Computed values

r²SCAN+rVV10 on r²SCAN geometries predicts that cleavage through a sheet of Pd on Ir sites in the (111) plane of Ir in Fm-3m (3.91 Pd per nm² or 1 per 4 primitive cells of the plane, neutral cell, cut between atomic planes 2.22 Å apart) (remark: the same calculation in r2SCAN missed its lab check) has a change in the relaxed work of separation per Pd atom (its segregation energy from the crystal to the new surface, negative if it embrittles) of -0.57 eV and a relative change in the relaxed work of separation (from the pure crystal's) of -6.0 %.